Calculated properties

collision-limit rate theory on r2SCAN-D4//ωB97X-D3(BJ) run on the gas-phase ligand exchange TiHI3 + BH3 → TiH2I2 + BH2I (remark: not checked against measurements; no saddle was found, and the real rate may be far lower; the pair may be trapped as a complex) finished: log10 of an upper limit on the rate constant (cm³ molecule⁻¹ s⁻¹) at 100 °C in the high-pressure limit = -25.3, log10 of an upper limit on the rate constant (cm³ molecule⁻¹ s⁻¹) at 200 °C in the high-pressure limit = -21.6, log10 of an upper limit on the rate constant (cm³ molecule⁻¹ s⁻¹) at 300 °C in the high-pressure limit = -19.1, log10 of an upper limit on the rate constant (cm³ molecule⁻¹ s⁻¹) at 400 °C in the high-pressure limit = -17.3
LAK on r2SCAN geometries run on amorphous InZnO_x (In/Zn = 5/1), O atom (bonded to 2 In and 1 Zn at 1.96 to 2.16 Å), quenched structure 4, no defects (remark: such values missed their lab check; a learned potential made the glass) finished: C_Q (e²qQ/h) of ¹⁷O = -3.62 MHz
harmonic transition-state theory on RPBE//rev-vdW-DF2 run on reaction Hf(MeCp)(NH)* → Hf(MeCp)N* + H* on Hf/N-terminated HfN(100) (remark: the barrier may be too low, as DFT didn't follow the whole path) finished: log₁₀ of the forward rate constant k_f (s⁻¹) at 200 °C = 2.5, log₁₀ of the forward rate constant k_f (s⁻¹) at 300 °C = 4.3, log₁₀ of the forward rate constant k_f (s⁻¹) at 400 °C = 5.5, log10 of the backward rate constant in site⁻¹ s⁻¹ at 300 °C and unit coverages = 7.4
r2SCAN+rVV10 run on shorted FeCAP made of (001)-oriented Pca21 ZrO2 and Mo(110) electrodes, 8 cation planes thick, bcc Mo strained to fit the film, abrupt single-domain model, polarization counted from cubic fluorite, with 1/2 H added for each outermost cation at its top interface, polarized toward the top interface, at the interface that the polarization points toward (remark: not checked against measurements; the film reconstructed here) finished: areal density of Zr(film)–Mo(electrode) contacts = 27.5 per nm², min. contact length (film Zr to electrode Mo) = 2.78 angstrom, ⟨d⟩ of Zr(film)–Mo(electrode) contacts = 3.28 angstrom
r2SCAN on PBEsol geometries run on Nb [Im-3m], randomly placed interstitial C atoms, 6.0 per 100 lattice sites finished: approximate percentage of the projected density of states at E_F on Nb atoms = 100 %, approximate percentage of the projected density of states at E_F on C atoms = 0.0 %
DFT (r2SCAN) run on ZrN [Fm-3m], tensile axis ∥ [111], all other σ_ij = 0 (remark: past the first instability in r2SCAN) finished: ε_trans along [1-10] at ε_axial = +50% = -5.1 %
PW6B95-D3(BJ)//ωB97X-D3(BJ) run on the gas-phase ligand exchange Ti(N(CH3)2)4 + Al(CH3)2Cl → Ti(N(CH3)2)3Cl + Al(N(CH3)2)(CH3)2 (remark: not checked against measurements) finished: 298 K reaction enthalpy = -35.6 kJ mol⁻¹
LC-ωPBE-D3(BJ)/SMD//B3LYP-D4 run on acid-hydrolytic breaking of the Si-H bond of Si(SiH3)F2-H by H3O⁺ in water, a cluster representing silicon, extra explicit waters: 3, etchant: 1 M, mechanism: associative (remark: this method missed its lab check; in ωB97M-V/SMD it lies below a neighboring minimum, so is no barrier from that side; probably too high, as the hydronium must stay beside the bond) finished: TS2 free energy referenced to the free reactants (H-transfer step, T = 25 °C) = 62.8 kJ mol⁻¹
PBEsol on HSE06 geometries run on A-type La2O3, (Al_La–Ge_La) defect complex, charge 0, spin 1/2, about C1 symmetry, nucleus: O with 1 Ge at 1.83 Å, 1 Al at 1.86 Å and 2 La at 2.63 to 2.64 Å, 1.83 Å from the atom with the most spin (remark: this charge is never the stable one) finished: isotropic hyperfine interaction with the oxygen-17 nucleus = -56.3 MHz, ¹⁷O dipolar hyperfine coupling T (A∥ = a_iso + 2T) = -12.2 MHz, ¹⁷O NQCC = -4.67 MHz, spin-up minus spin-down electron count in the atom's Voronoi cell = 0.078 electrons
optB88-vdW//rev-vdW-DF2 run on reaction Al(N(CH3)2)(hfac)* → Al(hfac)* + N(CH3)2* on Al/Cu-terminated η2-CuAl(001) (axes b < c < a), hfac: hexafluoroacetylacetonate (remark: this method puts whole depositions too far uphill) finished: reaction energy E_rxn, non-interacting separate adsorbates = 0.62 eV
a mean-field microkinetic model on rev-vdW-DF2 (worse than guessing on published processes) run on thermal ALD of Ir on Ir(111) from Ir(cod)Cp, then N2O, doses: 10 Pa for 2 s then 100 Pa for 10 s, with 5 s purges, cod: 1,5-cyclooctadiene (remark: this model missed its lab check; the model has no sink for the precursor's carbon, so any that stays limits growth; no growth of Ir, with solid C favoured; that may be false, as this functional puts deposition too far uphill) finished: net growth per cycle (GPC) of Ir at 100 °C = 0.00 atoms/nm², net growth per cycle (GPC) of Ir at 200 °C = 0.00 atoms/nm², net growth per cycle (GPC) of Ir at 300 °C = -0.032 atoms/nm²
HSE06 on r2SCAN geometries run on heavily doped SiGe (F-43m) with 1.56% substitution of Ge by Pb ([Pb] = 3.7×10²⁰ cm⁻³), chemically ordered alloy, periodic neutral impurities, r2SCAN lattice of the undoped host, spin-orbit coupling neglected (remark: not checked against measurements) finished: doped-to-undoped conduction band velocity ratio at the filling level for one electron per dopant, corrected for supercell band folding = 1, conduction-band unfolding weight at the nominal Fermi energy for one electron per impurity = 99 %, contribution of lead orbitals to the conduction band at the hypothetical Fermi surface for one electron per dopant = 1.1 %, CB weight on replaced host atom (undoped, at E_F for n = N_dopant) = 0.8 %